Simulation summary

DFT (r2SCAN) run on Ni3Si (#221), silver-for-nickel substitution (Ag_{Ni}) finished: QTAIM atomic charge q(Ag) = -0.27 e, atomic magnetic moment of silver = 0 μ_B, relaxation volume = 7.5 Å3, shortest Ag-Ni interatomic distance = 2.52 angstrom, shortest Ag-Si interatomic distance = 2.58 angstrom